DFT results

cubic Mg3CdS4 (P-43m) by G₀W₀@r2SCAN (with r2SCAN's spin-orbit coupling added) => theoretical min. direct gap (G0W0, incl. SOC) 4.53 eV, theoretical offset of the smallest direct gap above the band gap in G0W0 with SOC 0.00 eV
monoclinic Bi3SeS3 (P21/m) by r2SCAN+rVV10 => B_0 44 GPa
PbFCl-type ZrOS by TASK => theoretical electronic band gap 1.6 eV
cubic Ca3Bi4O12 (Im-3m) by r2SCAN => total magnetic moment per atom 0.0 μB per atom